PBEsol run on Pb2Si5C (space group #35) finished: density of states within about 0.2 eV of the Fermi level = 0.309 states/eV per atom
mBEEF run on In4GaP4Bi (space group #44) finished: density of states within about 0.2 eV of the Fermi level = 0.061 states/eV per atom
LDA run on WV (space group #129) finished: density of states within about 0.2 eV of the Fermi level = 0.750 states/eV per atom, mean Fermi velocity = 5.722 10⁵ m/s
WC run on AgLaSrGe (space group #216) (remark: doubtful) finished: density of states within about 0.2 eV of the Fermi level = 0.434 states/eV per atom, mean Fermi velocity = 3.264 10⁵ m/s
HSE06 run on CdCu (space group #62) (remark: doubtful) finished: density of states within about 0.2 eV of the Fermi level = 0.229 states/eV per atom
PBEsol run on Pd2LuBaP2 (space group #164) finished: density of states within about 0.2 eV of the Fermi level = 0.261 states/eV per atom, shear modulus (Hill average) = 39.81 GPa, Young's modulus (Hill average) = 105.2 GPa, elastic constant C11 = 180.1 GPa, elastic constant C12 = 107.2 GPa, elastic constant C13 = 52.98 GPa
HSE06 run on AlHg3La (space group #107), ε_biax = +0.5% in the (001) plane finished: density of states within about 0.2 eV of the Fermi level = 0.337 states/eV per atom
r2SCAN+SOC run on W6PtAl (space group Pm-3) finished: density of states within about 0.2 eV of the Fermi level = 0.431 states/eV per atom
PBEsol run on SnIn3Au2 (space group #115) finished: density of states within about 0.2 eV of the Fermi level = 0.303 states/eV per atom, Drude plasma energy (mean over directions) = 6.113 eV, Drude plasma energy (in the basal plane) = 6.213 eV, Drude plasma energy (along c) = 5.908 eV, resistivity times mean free path, ρλ (mean over directions) = 13.79 10⁻¹⁶ Ω m², resistivity times mean free path, ρλ (in the basal plane) = 13.36 10⁻¹⁶ Ω m²
MS-B86bl run on CuRhTe4 (space group #10), +0.8% [100] uniaxial strain finished: density of states within about 0.2 eV of the Fermi level = 0.325 states/eV per atom
HSE06 run on Ag2LiMg4 (space group #166) finished: density of states within about 0.2 eV of the Fermi level = 0.329 states/eV per atom
r2SCAN+SOC run on SiGe4C (space group P3m1) finished: density of states within about 0.2 eV of the Fermi level = 0.071 states/eV per atom